First-principles data

DFT-LDA predicts that Ruddlesden-Popper Sr5Ti4O13 (stress-free) (remark: not checked against measurements) has an energy relative to 4 perovskite SrTiO3 + 1 rock-salt SrO of -237.6 meV per formula unit.